a-InGaZnO₄ (cooling rate 270 K/ps), Zn atom (with a share of the trapped electrons; neighbours O at 1.98, 2.05 and 2.23 Å; nearest metal In at 2.66 Å; 1.99 Å from the defect) at an O vacancy holding one H (charge -1; as H on metal; the missing O was bonded to 2 In, 1 Ga and 1 Zn; nearest metals In at 1.9 Å, Ga at 1.9 Å, Zn at 2.0 Å, In at 2.7 Å and Ga at 3.6 Å) by LAK on r2SCAN geometries (remark: such values missed their lab check; a learned potential made the glass; it may ionize in a larger cell; metals trap two of the electrons, and in HSE06 such forms are almost never as stable as charge +1) → quadrupole coupling C_Q of ⁶⁷Zn 16.3 MHz, field-gradient asymmetry η 0.64